Calculated properties

Task: estimate the ωB97M-V//r2SCAN+rVV10 result for the reaction Li* + F* → Li vacancy + LiF(g) at a top Li atom (originally bonded to 5 F) on LiF(100) (1.18 nm² cell) (remark: not checked against measurements).
Answer: desorption energy of the volatile etch product 4.07 eV

Task: estimate the RPBE//rev-vdW-DF2 result for the elementary step CH₃OH* + * → CH₃* + OH* on Si-terminated CoSi₂(111).
Answer: Ea from the adsorbed reactant 1.07 eV and transition-state energy relative to the gas-phase reactant 1.02 eV

Q: What does DFT (PBEsol) give for the band of the bend of CH bonded to two C and Hf (mixed with the C-C stretch of CH bonded to two C and Hf; the 3rd highest in wavenumber of 6 such; 2 modes per cell) at the reacting site after the step O-Hf(C5H5)(NMe2)2* → O-HfH(C5H5)(NMe2)* + MeN=CH2 (earlier: HfCp(NMe2)3 binds at O-H and loses NMe2 as HNMe2) on α-cristobalite SiO₂(101) slab bearing 4.9 single silanols (≡Si-OH) per square nanometer of surface (cell area 1.6 nm²) (remark: not checked against measurements; the product may have lower forms; rough, from few k-points)?
A: The absolute IR intensity A per cell (E ∥ surface, both directions summed) is 13 km/mol.

Task: estimate the PBEsol on HSE06 geometries result for a germanium atom occupying a nitrogen lattice site in β-silicon nitride (#176) (charge -2, spin 1/2, on the N site with 3 Si at a mean 1.74 Å, about Cs symmetry, nucleus: N with 3 Si at 1.74 to 1.75 Å, 2.67 Å from the atom with the most spin) (remark: this charge is never the stable one).
Answer: isotropic part of the nitrogen-14 hyperfine tensor 1.63 MHz, ¹⁴N anisotropic hyperfine constant b (A∥ = a + 2b) 0.91 MHz, ¹⁴N NQCC -1.91 MHz and site spin magnetisation (Voronoi-cell integration) 0.032 electrons

Q: What does DFT (PBEsol) give for the band of the antisymmetric N-H stretch of NH2 bonded to Ge (one mode per cell) at the reacting site after the step NH3(g) → NH2* + H* (at the two atoms of one dimer (bare Ge and bare Ge)) on otherwise H-terminated Si(001)-2×1 (cell area 2.4 nm²) (remark: the product may have lower forms)?
A: The mean bond distance of the stretching bonds is 1.024 Å.

Task: estimate the rev-vdW-DF2 result for the reaction TiBr4* + Si* → TiBr3* + SiBr* on Si-terminated TiSi(210) (axes b < c < a) (remark: this method puts whole depositions too far uphill).
Answer: reaction energy E_rxn, non-interacting separate adsorbates 0.00 eV

Q: What does HISS give for interstitial H near a-SiO₂ on a-InGaZnO₄, model 2 (distance to interface 1 = 1.5 Å, in a-SiO₂, CN(O) = 1 at q = +1, CN(O) = 1 at q = -1) (remark: one site in one model; one charge is only metastable; the H stays a proton, with its electrons on the stack's own atoms; its depth differs with its charge; the same calculation in HSE06 missed its lab check)?
A: The Et − Ev (+1/0), a-InGaZnO₄ is 4.88 eV.

Task: estimate the LC-ωPBE-D3(BJ)/SMD//B3LYP-D4 result for the scission of the Si-N bond of Si(NH₂)₂(OH)-NHSiH₃ (a Si3N4 model cluster) by OH⁻ in aqueous solution (3 additional explicit water molecules, 1 M etchant, associative mechanism) (remark: this method missed its lab check; the change with temperature is unreliable; ωB97M-V's Si-N barriers are far below those from measured etch rates).
Answer: log10 of the Eyring rate constant per bond (s⁻¹) at 80 °C and 1 M etchant 2.4